Calculated properties

[HSE] FeAsO4 (P-1): unit-cell parameter a = 5.421 angstrom, b-axis lattice constant = 5.511 angstrom, c-axis length = 6.541 angstrom
[GGA-PBEsol] SrLa4 (I4/mmm), Y substituting for Sr, 1 in 5: unit-cell parameter a = 3.674 angstrom, c-axis length = 26.57 angstrom, average distance from the dopant site to its 12 nearest neighbors = 3.762 angstrom, per-atom volume change ΔV/V_0 = -2.105 %